[harmonic transition-state theory on RPBE//rev-vdW-DF2] CH3CH2I(ads) → C2H5(ads) + I(ads) on Me-amd-precovered (2.5 nm⁻²) Rh(111), 1.57 nm² cell, Me-amd: N,N'-dimethylacetamidinate: log₁₀(k_−1/s⁻¹), reverse step, per site with θ = 1 for each reacting adsorbate, T = 300 °C = -5.3